We ran rev-vdW-DF2 on Ru(0001) with one top-layer Ru atom replaced by Co and found that its height of the cobalt atom over the uppermost atoms of the pristine surface is -0.06 Å, its deviation of the cobalt atom from the regular lattice position is 0.06 Å, its shortest Co–Ru distance is 2.53 Å, its QTAIM charge of Co is 0.09 e, its change in the slab's magnetic moment is 1.6 μB and its largest atomic displacement in the host lattice is 0.02 Å.

When a single cobalt solute atom on a substitutional site 2.2 Å below the (111) surface of iridium is calculated with rev-vdW-DF2, the height of the cobalt atom over the uppermost atoms of the pristine surface is -2.20 Å, the deviation of the cobalt atom from the regular lattice position is 0.02 Å, the shortest Co–Ir distance is 2.65 Å, the QTAIM charge of Co is 0.46 e and the largest atomic displacement in the host lattice is 0.07 Å.